Crystal & Space group & Case & Method & Result \\
\hline
B3N2As & I-4m2, #119 & at p = 2.5 GPa & GGA-PBEsol & lowest optical phonon at the zone centre (negative if imaginary) 254.7 cm⁻¹; mean lattice thermal conductivity at 300 K 124.5 W/(m K); lattice thermal conductivity across the c axis at 300 K 150.4 W/(m K); mean lattice thermal conductivity at 300 K with a single isotope of each element 129.8 W/(m K) \\
Mg4Ba3O7 & Immm, #71 & - & HSE & theoretical band gap 0.00 eV \\
GaBAs2 & R3m & -0.5% biaxial strain in the (10-10) plane & mBEEF & volume 17.9 Å³/atom \\
Zn2MgSe3 & I-4m2, #119 & ε_biax = -3% in the (001) plane, all other strains zero & optPBE-vdW & energy relative to the unstrained cell 17.25 meV/atom; mean in-plane stress, positive in tension -3.830 GPa \\
ordered InAs0.2Sb0.8 & R3m, #160 & with the lattice vectors of Ga5AsSb4 & HSE & theoretical band gap 0.35 eV \\
Ba4H4At3Cl & I4mm & - & TASK & theoretical smallest direct gap 4.586 eV \\
Bi2O2S & P-3m1, #164 & biaxially strained by -1% in the (0001) plane & AM05 & energy relative to the unstrained cell 1.864 meV/atom; mean in-plane stress, positive in tension -1.567 GPa \\
ZnRuNa2C6N6 & Fm-3m, #225 & - & rSCAN & theoretical smallest direct gap 3.648 eV \\